A Pt-for-Zn substitution in Cu2ZnSnS4 [I-4, #82] (substituted fraction x = 1/4) was studied in PET-OMat-S (machine-learned potential), where its ΔE_sub equals 2.07 eV.
A Cd-for-Zn substitution (site 2 of 3) in Ba2Au3Zn4Sn [C222, #21] (substituted fraction x = 1/12) was studied in PBEsol, where its ΔE_sub equals 0.09 eV.
Nb substituting for Zn in chalcopyrite ZnGeP2 [I-42d] (1 in 8) was studied in PBEsol (remark: doubtful), where its ΔE_sub equals 1.63 eV.
Within LDA, a Cd-for-Bi substitution in pyroxene-type BiGaO3 (substituted fraction x = 1/8) (remark: doubtful: it includes the strain energy of another functional's geometry) is found to have a ΔE_sub of 1.68 eV.